First-principles data

Within PBEsol, In3RhLa3Si2 in P31m, No. 157 is found to have a density of states within about 0.4 eV of the Fermi level of 0.462 states/eV per atom.
Within HSE06, Ga2Al16Rh15Ir3 in P1, No. 1 (pair arrangement: intermediate) is found to have a density of states within about 0.4 eV of the Fermi level of 0.231 states/eV per atom.
Within LDA, AgY5Mg4 in P4/mmm, No. 123 is found to have a density of states within about 0.4 eV of the Fermi level of 1.046 states/eV per atom.
Within HSE12s, a neutral Al-site vacancy (V_Al) (site 2 of 3) in Al4AgPt3Sr2 in P-4m2, No. 115 (30 atoms per supercell) is found to have a density of states within about 0.4 eV of the Fermi level of 0.430 states/eV per atom.
Within PBEsol, Hg incorporated on the Ag sublattice (Hg_Ag) in silver monofluoride (AgF) in P6_3/mmc, No. 194 (1 of 18 replaced) is found to have a density of states within about 0.4 eV of the Fermi level of 0.064 states/eV per atom.
Within HSE06, a neutral Mo vacancy (next to 3 S and 3 Se) in TaMoS3Se in P3m1 (36-atom cell) is found to have a density of states within about 0.4 eV of the Fermi level of 0.396 states/eV per atom.
Within r2SCAN+SOC, W incorporated on the Sc sublattice (W_Sc) in Ag3Sc2Mg2 in R-3m, No. 166 (1 of 8 replaced) is found to have a density of states within about 0.4 eV of the Fermi level of 0.600 states/eV per atom.
Within r2SCAN, Pb incorporated on the Mg sublattice (Pb_Mg) (next to 12 Mg) in MnYMg14 in P-6m2, No. 187 (1 of 42 replaced) is found to have a density of states within about 0.4 eV of the Fermi level of 0.489 states/eV per atom, a spin polarisation near the Fermi level of -10.77 %, a net spin moment of the cell of 14.04 μB and a largest spin moment on one atom of 4.184 μB.